Calculated properties

crystal & symmetry & theory & result \\
\hline
LaMnGa$_6$ & P4/mmm, no. 123 & r²SCAN & σ$_{abs}$/V for a small spherical nanoparticle in water at λ = 400–700 nm 12 μm²/μm³; σ$_{abs}$/V for a small spherical nanoparticle in water at λ = 700–1350 nm 4.5 μm²/μm³ \\
V$_2$Ru$_5$SiB$_2$ & P4/mbm, no. 127 & r²SCAN & average Bader charge of V 1.24 e; average Bader charge of Ru -0.55 e; average Bader charge of Si 0.67 e; average Bader charge of B -0.21 e \\